First-principles data

* PtZnAgSb (space group F4̄3m): HISS+SOC calculated VBM–CBM gap 0.00 eV
* CaZn₃SeTe₃ (space group R3m), ε_biax = +1.6% in the (0001) plane: r2SCAN meta-GGA calculated VBM–CBM gap 1.74 eV